DFT results

G0W0@r²SCAN gives Zn2GeSiP4 (space group I-4) a G0W0 Fermi surface complexity factor for electrons of 1.6, a minimum eigenvalue of the G0W0 electron effective mass tensor of 0.44 m0, a largest principal electron effective mass (G₀W₀) of 0.98 m0, an assured n-type complexity factor calculated with G0W0 of 1.6 and an assured m*<sub>DOS</sub>,e (G₀W₀) of 0.97 m0.
r2SCAN predicts that the (111) surface of YRh3C (space group Pm-3m) has a WF of 4.5 eV.
HSE06 predicts that Fe<sub>3</sub>O<sub>2</sub>(O<sub>2</sub>)<sub>3</sub> (space group R-3m) has a calculated smallest direct gap of 0.08 eV, a D<sub>calc</sub> of 4.13 g/cm³ and an energy relative to the most stable decomposition products of 361 meV/atom.
G0W0@r²SCAN gives LiZnP (space group F-43m) a calculated difference between the direct and fundamental G0W0 band gaps without excitonic effects of 0.67 eV.
HSE06 gives Ca<sub>5</sub>Sn<sub>2</sub>As<sub>6</sub> (space group Pbam) a calculated band gap of 0.8 eV.
r2SCAN predicts that LiCuO (space group I4/mmm) (temperature: 300, carriers: holes, doping: 19) has an input longitudinal modulus for the AMSET calculation of 128 GPa.
DD-RSH-CAM with spin-orbit coupling gives ordered AlSb<sub>0.125</sub>P<sub>0.875</sub> (space group F-43m) a calculated band gap of 1.5 eV.
HSE06 predicts that NaZn(SO<sub>4</sub>)F (space group C2/c) has a calculated band gap of 6.8 eV.
r2SCAN gives LaNb<sub>7</sub>O<sub>12</sub> (space group P2<sub>1</sub>/c) a mean free path above which phonons carry half of the heat at 300 K (Boltzmann transport, r²SCAN) of 43.0 nm and a four-phonon scattering fraction for heat-carrying modes at 300 K from the Boltzmann transport equation with r2SCAN of 4.6 %.
r2SCAN gives a (11-1) slab of K<sub>3</sub>BP<sub>2</sub> (space group C2/c) an IP of 3.2 eV.
r2SCAN predicts that a (101) slab of Fe<sub>5</sub>Ge<sub>2</sub>B (space group I4/mcm) has a surface energy γ of 1.3 J m⁻².
r²SCAN's bands fitted to HSE06's (with spin-orbit coupling) predicts that Bi<sub>2</sub>SeS<sub>2</sub> (space group R-3m) has an energy gap E<sub>g</sub> of the band structure used, at the HSE06+SOC level of 0.46 eV.
r2SCAN gives LaMnFeSi<sub>2</sub> (space group P4/nmm) a D<sub>calc</sub> of 5.73 g/cm³, an energy relative to the most stable decomposition products of 13 meV/atom, an energy of cohesion of 4.79 eV per atom and an electronic density of states at the Fermi level N(E<sub>F</sub>) of 0.41 per eV per atom.
r2SCAN gives Gd<sub>3</sub>MgO (space group Pm-3m) a D<sub>calc</sub> of 7.29 g/cm³, an energy relative to the most stable decomposition products of 24 meV/atom, an energy of cohesion of 4.58 eV per atom and an electronic density of states at the Fermi level N(E<sub>F</sub>) of 0.65 per eV per atom.
r2SCAN predicts that Zn3Al2S6 (space group C2) has a shear modulus μ of 33 GPa and an elastic modulus (E) of 84 GPa.
r2SCAN predicts that BaNb<sub>4</sub>O<sub>6</sub> (space group P4/mmm) has a net magnetic moment μ of 0.0 μB/atom.